Simulation summary

low-density amorphous InGaZnO4 (4.75 g/cm³), O atom (bonded to 2 In and 1 Zn; 2.55 Å from the defect) at interstitial H (charge -1; as H on metal; nearest metals Ga at 1.6 Å, In at 2.6 Å, Zn at 2.7 Å, In at 3.4 Å and Ga at 3.6 Å) by LAK on r²SCAN geometries (remark: such values missed their lab check; a learned potential made the glass; usually not the lowest form at this charge) -> ¹⁷O NMR quadrupolar coupling parameter C_Q 5.38 MHz
a-InGaZnO (In:Ga:Zn = 4:1:1), O atom (bonded to 3 In and 1 Zn; 2.56 Å from the defect) at an O vacancy holding one H (charge -1; as H on metal; the missing O was bonded to 3 In and 1 Ga; nearest metals In at 1.6 Å, In at 1.7 Å, In at 2.5 Å, In at 3.3 Å and In at 3.4 Å) by LAK on r²SCAN geometries (remark: such values missed their lab check; a learned potential made the glass; it may ionize in a larger cell; metals trap two of the electrons, and in HSE06 such forms are almost never as stable as charge +1) -> ¹⁷O NMR quadrupolar coupling parameter C_Q -4.04 MHz
amorphous In-Zn oxide (In:Zn = 1:2), O atom (bonded to 1 In and 3 Zn; 2.99 Å from the defect) at an O vacancy (charge 0; the missing O was bonded to 1 In and 3 Zn; nearest metals In at 1.9 Å, Zn at 2.0 Å, Zn at 2.5 Å, Zn at 2.6 Å and Zn at 3.3 Å) by DFT-r2SCAN (remark: such values missed their lab check; a learned potential made the glass; the structure isn't a minimum in HSE06; includes a lasting rearrangement of the glass) -> ¹⁷O NMR quadrupolar coupling parameter C_Q -0.99 MHz, asymmetry parameter η of the electric field gradient tensor 0.84
a-InGaZnO (In:Ga:Zn = 2:2:1), O atom (bonded to 3 In at 2.05 to 2.12 Å), defect-free, quenched sample 8 by LAK on r²SCAN geometries (remark: such values missed their lab check; a learned potential made the glass) -> ¹⁷O NMR quadrupolar coupling parameter C_Q -2.97 MHz
a-InGaZnO (In:Ga:Zn = 1:3:6), O atom (bonded to 1 Ga and 3 Zn; 3.27 Å from the defect) at an O vacancy (charge +2; the missing O was bonded to 4 Zn; nearest metals Zn at 2.2 Å, Zn at 2.3 Å, Zn at 2.5 Å, Zn at 2.6 Å and Zn at 2.7 Å) by HSE06 on r²SCAN geometries (remark: such values missed their lab check; a learned potential made the glass) -> ¹⁷O NMR quadrupolar coupling parameter C_Q 2.48 MHz
a-InGaZnO (In:Ga:Zn = 4:2:3), O atom (bonded to 2 Ga and 2 Zn; 2.71 Å from the defect) at an O vacancy holding one H (charge -1; as H on metal; the missing O was bonded to 2 In and 2 Zn; nearest metals In at 2.1 Å, Zn at 2.2 Å, Zn at 2.3 Å, In at 2.4 Å and In at 2.8 Å) by HSE06 on r²SCAN geometries (remark: such values missed their lab check; a learned potential made the glass; it may ionize in a larger cell; metals trap two of the electrons, and in HSE06 such forms are almost never as stable as charge +1) -> ¹⁷O NMR quadrupolar coupling parameter C_Q -3.24 MHz
a-InGaZnO (In:Ga:Zn = 1:1:2), O atom (neighbours Zn at 1.84 Å (which has 4 O), Zn at 1.98 Å (4 O), Zn at 2.03 Å (4 O), In at 2.24 Å (5 O); 2.6 Å from the defect) at an O vacancy holding two H (charge 0; as two H on metals; the missing O was bonded to 2 In and 2 Zn; nearest metals Zn at 2.1 Å, Zn at 2.2 Å, In at 2.2 Å, In at 2.5 Å and Zn at 3.5 Å) by DFT-r2SCAN (remark: such values missed their lab check; a learned potential made the glass) -> ¹⁷O NMR quadrupolar coupling parameter C_Q 2.49 MHz, asymmetry parameter η of the electric field gradient tensor 0.87
a-InGaZnO (In:Ga:Zn = 5:1:3), O atom (bonded to 3 In and 1 Zn at 2.01 to 2.44 Å), defect-free, quenched sample 3 by HSE06 on r²SCAN geometries (remark: such values missed their lab check; a learned potential made the glass) -> ¹⁷O NMR quadrupolar coupling parameter C_Q -2.69 MHz